Calculated properties

Sc4PdGa3 in Pmm2, neutral interstitial C (C_i), vs. pure elements, 32 atoms/cell by r2SCAN+SOC => energy of formation -0.18 eV